Computed values

hybrid DFT (HSE06) predicts that Ba3ZrHf2O9 (space group P4/mmm) has a theoretical direct band gap of 5.035 eV.

DFT (r2SCAN) predicts that CdSnSi2O7 (space group C2) has a theoretical direct band gap of 3.379 eV.

revPBE predicts that trigonal Mg2Hg4S5Se (space group P3m1) has a theoretical direct band gap of 0.182 eV.

HSE03 predicts that orthorhombic ordered Ga0.5Al0.5P0.5As0.5 (space group Pmm2) (under biaxial strain of -0.5% in the (001) plane) has a theoretical direct band gap of 1.974 eV.